- triclinic GaAl5N5As in P1, triclinic, (001) in-plane biaxial strain of +1.2%: HSE06 average electron effective mass 0.26 mₑ
- Ta3N5 in Cmcm: PBEsol calculated direct band gap 1.385 eV
- tetragonal CuNi2Au4Co in P4mm, tetragonal: PET-OMat-S (machine-learned potential) formation energy 0.09 eV per atom
- hexagonal AlNiPdTi in P-6m2, hexagonal: TM average volume per atom 14.3 Å^3/atom
- monoclinic La2Si2O7 in P2_1, monoclinic: r2SCAN (remark: doubtful: two programs disagree under PBEsol) average electron effective mass 1.43 mₑ
- monoclinic Mg3LiKO4 in Cm, monoclinic: PBEsol average volume per atom 12.3 Å^3/atom
- trigonal SnNiAuAg in P3m1, trigonal: HSE06 (remark: without LO-TO splitting) maximum zone-center phonon frequency (no LO-TO splitting) 240 cm-1
- trigonal TiZnN2 in P3m1, trigonal: DD-r2SCANH calculated energy gap 1.96 eV
- rhombohedral GaV3Mn2S8 in R-3m, rhombohedral: HSE06 (remark: not the ground state) maximum local spin moment 4.450 μ_B
- vacancy-ordered double perovskite SnK2I6 in Fm-3m, cubic: WC calculated energy gap 0.00 eV
- monoclinic Ru3Ba2O8 in C2/m, monoclinic: r2SCAN unit-cell parameter a 11.85 Å, lattice constant b 6.351 Å, c 5.453 Å, ρ 6.099 g cm⁻³, average nearest-neighbor distance 2.066 Å, lattice angle β of the conventional cell 110.5 degrees
- hexagonal Mo3Ni2O8 in P6_3mc, hexagonal, (0001) in-plane biaxial strain of +1%: r2SCAN (remark: doubtful: this method may have relaxed the cell to another structure than the given one) (0001) out-of-plane strain -1.037 %
- rhombohedral Lu2Se3 in R-3, rhombohedral: PBEsol formation energy -1.78 eV per atom
- NaBrF2 in R-3m: DD-RSH-CAM calculated energy gap 5.91 eV
- Ni3Ga in I4/mmm, -1.5% uniaxial strain along [110]: r2SCAN unit-cell parameter a 3.608 Å, c 6.771 Å, ρ 9.264 g cm⁻³, average nearest-neighbor distance 2.474 Å, shortest bond length from Ga to its first coordination sphere 2.474 Å, first-shell Ga bond distance (max.) 2.566 Å
- hexagonal AgCa2LiP2 in P-6m2, hexagonal: SOGGA11 (remark: without LO-TO splitting) maximum zone-center phonon frequency (no LO-TO splitting) 394 cm-1